We ran r2SCAN meta-GGA on orthorhombic YLu2S4 in No. 65 and found that its mass density is 5.98 g/cm3, its energy above the lowest-energy combination of other phases is 39 meV/atom, its cohesive energy is 5.80 eV atom⁻¹ and its DOS at the Fermi level is 0.21 per eV per atom. We ran DFT (PBE) on monoclinic Bi3HfRb3 in No. 8 and found that its mass density is 5.76 g/cm3, its energy above the lowest-energy combination of other phases is 140 meV/atom, its cohesive energy is 2.51 eV atom⁻¹ and its DOS at the Fermi level is 0.34 per eV per atom. When ScAl3C3 in R-3m is calculated with r²SCAN+rVV10, the mass density is 3.31 g/cm3, the cohesive energy is 5.96 eV atom⁻¹ and the DOS at the Fermi level is 0.082 per eV per atom. We ran DFT (PBEsol) on cubic TlNi3N in No. 221 and found that its mass density is 11.47 g/cm3 and its DOS at the Fermi level is 0.43 per eV per atom. When NaZnP in P-6m2 is calculated with r2SCAN meta-GGA, the mass density is 3.20 g/cm3 and the energy above the lowest-energy combination of other phases is 34 meV/atom. In experiments on BiSCl (Pnma), the density is 6.04 g/cm³ (298 K, X-ray). We ran optB86b-vdW on monoclinic BiSCl in No. 11 and found that its mass density is 5.41 g/cm3. We ran r2SCAN meta-GGA on tetragonal Nb3As in No. 82 and found that its mass density is 8.44 g/cm3, its energy above the lowest-energy combination of other phases is 22 meV/atom, its cohesive energy is 6.03 eV atom⁻¹ and its DOS at the Fermi level is 0.63 per eV per atom. When hexagonal HfBaS3 in No. 194 is calculated with r2SCAN meta-GGA, the mass density is 5.36 g/cm3 and the cohesive energy is 5.53 eV atom⁻¹. We ran r2SCAN meta-GGA on hexagonal SnAg6Mg in No. 187 and found that its mass density is 9.05 g/cm3, its energy above the lowest-energy combination of other phases is 30 meV/atom, its cohesive energy is 2.81 eV atom⁻¹ and its DOS at the Fermi level is 0.33 per eV per atom. We ran r²SCAN+rVV10 on orthorhombic Pt3CaO6 in No. 65 and found that its mass density is 10.18 g/cm3, its energy above the lowest-energy combination of other phases is -42 meV/atom and its cohesive energy is 5.05 eV atom⁻¹. We ran r²SCAN+rVV10 on orthorhombic TiO5Se in No. 62 and found that its mass density is 3.82 g/cm3, its energy above the lowest-energy combination of other phases is 43 meV/atom and its cohesive energy is 4.89 eV atom⁻¹. When trigonal Ga5ZnSe6 in No. 164 is calculated with r²SCAN+D4, the mass density is 5.01 g/cm3 and the energy above the lowest-energy combination of other phases is 38 meV/atom. We ran r2SCAN meta-GGA on tetragonal TiCdCu2Te4 in No. 111 and found that its mass density is 5.62 g/cm3, its energy above the lowest-energy combination of other phases is 3 meV/atom and its cohesive energy is 3.33 eV atom⁻¹. Measurements on CdCsF3 (Pm-3m) find a density of 5.639 g/cm³ (perovskite (cubic), 298 K, X-ray). We ran r2SCAN meta-GGA on perovskite CdCsF3 and found that its mass density is 5.58 g/cm3 and its energy above the lowest-energy combination of other phases is -22 meV/atom. We ran r2SCAN meta-GGA on orthorhombic VAg3O4 in No. 31 and found that its mass density is 6.20 g/cm3, its energy above the lowest-energy combination of other phases is 21 meV/atom and its cohesive energy is 4.32 eV atom⁻¹. We ran r2SCAN meta-GGA on Rh2CoGa in I4/mmm and found that its mass density is 10.53 g/cm3 and its cohesive energy is 4.98 eV atom⁻¹.